- Bi₂InO₄Br (#123): PBEsol lowest optical-branch frequency at the BZ center (negative for an imaginary mode) 36.53 cm^-1
- ordered InSe₀.₅S₀.₅ (#156): MACE-MPA-0+D3(BJ) (machine-learned potential) lowest optical-branch frequency at the BZ center (negative for an imaginary mode) 18.90 cm^-1